According to LDA, GaAlNAs (space group P3m1) has a density of states within about 0.4 eV of the Fermi level of 0.115 states/eV per atom.

At the PBE level, Ti2TaAlC2 (space group P63/mmc) (biaxial ε_∥ = -3.6%, (0001) plane) shows a density of states within about 0.4 eV of the Fermi level of 0.352 states/eV per atom.

At the LDA level, Hf2ZrTaSe8 (space group P2/m) (uniaxial [010] strain of +1%) (remark: doubtful) shows a density of states within about 0.4 eV of the Fermi level of 0.280 states/eV per atom.

According to PBEsol, Ti3Ge2Si (space group P63/mmc) has a density of states within about 0.4 eV of the Fermi level of 0.371 states/eV per atom.

At the r²SCAN level, Ca3LaTaAl3O12 (space group Amm2) shows a density of states within about 0.4 eV of the Fermi level of 0.240 states/eV per atom.

According to r²SCAN, LiAlTaP3 (space group Ama2) (+4.5% [001]/[010] shear strain) has a density of states within about 0.4 eV of the Fermi level of 0.260 states/eV per atom.

According to PBEsol, antimony (space group P4/mmm) has a density of states within about 0.4 eV of the Fermi level of 0.508 states/eV per atom.

According to PBEsol, HfZrTi2W8 (space group P3m1) (biaxial ε_∥ = -1.2%, (0001) plane) has a density of states within about 0.4 eV of the Fermi level of 0.593 states/eV per atom.

At the vdW-DF-cx level, ScB5P6 (space group Amm2) (at the lattice parameters of AlB5P6) shows a density of states within about 0.4 eV of the Fermi level of 0.167 states/eV per atom.

At the PBE+D3(BJ) level, SnZrGe2Se8 (space group Pmm2) (at 4 GPa) shows a density of states within about 0.4 eV of the Fermi level of 0.440 states/eV per atom.

According to WC, CoFe (space group Fd-3m) (remark: doubtful) has a density of states within about 0.4 eV of the Fermi level of 1.273 states/eV per atom.

In experiments on FePt (CuAuI type, P4/mmm), the ordered moment is 2.8 μB (for Fe, 300 K, atomically ordered). According to PBEsol, iron platinum (space group R-3m) (AFM, alternating (0001) planes) has a density of states within about 0.4 eV of the Fermi level of 1.035 states/eV per atom, a largest spin moment on one atom of 2.742 μB and an energy relative to the ferromagnetic start of -2.21 meV per Fe atom.

At the PBEsol level, TaSbSe5 (space group P2/m) shows a density of states within about 0.4 eV of the Fermi level of 0.431 states/eV per atom.

According to PBEsol, Pt4GeSi (space group Pmn21) has a density of states within about 0.4 eV of the Fermi level of 0.208 states/eV per atom.

According to r2SCAN+rVV10, RuCoNiPdSi8 (space group R3m) has a density of states within about 0.4 eV of the Fermi level of 0.257 states/eV per atom.

According to PBEsol, Fe2GeS4 (space group Fd-3m) (+0.8% biaxial strain in the (001) plane) has a density of states within about 0.4 eV of the Fermi level of 0.576 states/eV per atom, an energy relative to the unstrained cell of 0.961 meV/atom and a mean in-plane stress, positive in tension of 1.302 GPa.

According to LDA, Mn2Fe3Ni7 (space group Fmmm) (+0.5% biaxial strain in the (001) plane) has a density of states within about 0.4 eV of the Fermi level of 1.252 states/eV per atom, a spin polarisation near the Fermi level of -0.92 % and a largest spin moment on one atom of 2.512 μB.

According to PBE, Hf2ZrNbO8 (space group Pmm2) (biaxial ε_∥ = +0.75%, (001) plane) (remark: doubtful) has a density of states within about 0.4 eV of the Fermi level of 0.256 states/eV per atom.

According to PBE, Zr5HfCN5 (space group P3m1) has a density of states within about 0.4 eV of the Fermi level of 0.298 states/eV per atom.

At the PBE+rVV10L level, hexagonal pentatitanium trisilicide shows a density of states within about 0.4 eV of the Fermi level of 0.691 states/eV per atom.

At the PBE level, HfZrTi2Si2Ge2 (space group Pm) shows a density of states within about 0.4 eV of the Fermi level of 0.386 states/eV per atom.

At the LAK level, Ti2TaNbAl12 (space group Pmmm) shows a density of states within about 0.4 eV of the Fermi level of 0.276 states/eV per atom.

According to PBEsol, SrAsNO2 (space group P4/mmm) has a density of states within about 0.4 eV of the Fermi level of 0.249 states/eV per atom.

According to PBEsol, Co2Pt5IrSi8 (space group Cm) has a density of states within about 0.4 eV of the Fermi level of 0.224 states/eV per atom.